{"formula": "tetragonal Rh2CdGa", "sg": "P4/mmm", "xc": "r2SCAN", "unscreened plasma energy of the conduction electrons [eV]": 5.43, "lowest of the three principal unscreened plasma energies [eV]": 4.98, "ħω of the lowest plasmon [eV]": 12.68, "LSPR quality factor −ε′/ε″ (λ = 633 nm)": 0.05, "solar absorptance of an opaque sample [%]": 42, "T_vis of a 10 nm film [%]": 25}
{"formula": "tetragonal LaPt2AuSi", "sg": "P4/nmm", "xc": "r2SCAN", "unscreened plasma energy of the conduction electrons [eV]": 4.43, "lowest of the three principal unscreened plasma energies [eV]": 3.69, "ħω of the lowest plasmon [eV]": 12.95, "LSPR quality factor −ε′/ε″ (λ = 633 nm)": 0.13, "solar absorptance of an opaque sample [%]": 43, "T_vis of a 10 nm film [%]": 42}
{"formula": "La3Ga4Al2", "sg": "C2/m", "xc": "r2SCAN", "modulus of elasticity in shear [GPa]": 55.1, "tensile modulus [GPa]": 131, "transverse contraction ratio": 0.19, "D_calc [g/cm3]": 5.66, "bulk modulus [GPa]": 68.8, "elastic anisotropy index Aᵁ": 0.15}
{"formula": "monoclinic BaTh(PO4)2", "sg": "C2", "xc": "r2SCAN", "conduction-band effective mass along b [m_0]": 8.2, "electron effective mass along [100] [m_0]": 25}
{"formula": "monoclinic Tl3UI2F6", "sg": "C2/m", "xc": "HSE06", "calculated band gap [eV]": 1.8}
{"formula": "rhombohedral IrNb3(PO4)6", "sg": "R3", "xc": "r2SCAN shifted to the HSE06 gap + SOC", "calculated absorption threshold measured from the band-gap energy [eV]": 0.01, "direct absorption onset at α = 10 μm⁻¹ [eV]": 2.90, "α_dir(589 nm) [per μm]": 6.4, "ideal solar cell efficiency η (thickness L = 0.5 μm, direct absorption) [%]": 22.8}
{"formula": "tetragonal LaRhPdSnSb", "sg": "P4/nmm", "xc": "r2SCAN", "zz component of the Pd electric-field-gradient tensor in its principal axis system [×10²¹ V/m²]": 0.63, "EFG asymmetry (Pd)": 0.00, "unsigned quadrupole coupling constant (QCC) of Pd [MHz]": 10.1, "highest Pd NQR frequency [MHz]": 3.02, "zz component of the Sn electric-field-gradient tensor in its principal axis system [×10²¹ V/m²]": -6.58, "EFG asymmetry (Sn)": 0.00}
{"formula": "monoclinic Na2PrErTe4", "sg": "P2/m", "xc": "HSE06", "remark": "4f levels left out", "calculated band gap [eV]": 1.7}
{"formula": "FeC4O4·2H2O", "sg": "R-3", "xc": "r2SCAN+U+rVV10", "incompressibility [GPa]": 38}
{"formula": "monoclinic C12H12CdN10O2", "sg": "P21/c", "xc": "r2SCAN+rVV10", "modulus of elasticity in shear [GPa]": 11.0, "tensile modulus [GPa]": 29.1, "transverse contraction ratio": 0.32, "D_calc [g/cm3]": 2.07, "bulk modulus [GPa]": 26.7, "elastic anisotropy index Aᵁ": 1.5}
{"formula": "tetragonal bismuth oxybromide", "sg": "P4/nmm", "xc": "r2SCAN+rVV10", "mean Bi Bader volume [Å³]": 18.7, "mean O Bader volume [Å³]": 12.1, "mean Br Bader volume [Å³]": 31.9}
{"formula": "orthorhombic V2CoPd6", "sg": "Fmmm", "xc": "r2SCAN", "V 3d orbital occupancy per atom": 3.7, "barycentre of the filled part of the V 3d band referenced to the Fermi energy [eV]": -2.27, "Co 3d orbital occupancy per atom": 7.6, "barycentre of the filled part of the Co 3d band referenced to the Fermi energy [eV]": -2.76, "Pd 4d orbital occupancy per atom": 9.3, "barycentre of the filled part of the Pd 4d band referenced to the Fermi energy [eV]": -3.32}
{"formula": "monoclinic Fe2Pd8Te", "sg": "C2/m", "xc": "r2SCAN", "N(EF) [per eV per atom]": 0.60}
{"formula": "orthorhombic La3Mg2Zn", "sg": "Cmmm", "xc": "r2SCAN", "mean atomic volume [Å³ per atom]": 30}
{"formula": "monoclinic GaUI4", "sg": "C2/m", "xc": "r2SCAN+rVV10 shifted to the HSE06 gap", "long-wavelength limit of the optical refractive index n∞": 2.20, "electronic part of the relative permittivity (εel)": 4.84, "refractive index at a wavelength of 589 nm": 2.22, "long-wavelength birefringence": 0.133, "double refraction for 589 nm light": 0.203, "direct absorption onset at α = 1 μm⁻¹ [eV]": 1.80}
{"formula": "monoclinic C6H8MnO4", "sg": "C2/c", "xc": "r2SCAN+rVV10", "elastic tensor component C11 [GPa]": 45.8, "elastic tensor component C12 [GPa]": 33.4, "elastic tensor component C13 [GPa]": 24.8, "elastic tensor component C22 [GPa]": 36.0, "elastic tensor component C23 [GPa]": 16.4, "elastic tensor component C33 [GPa]": 56.7}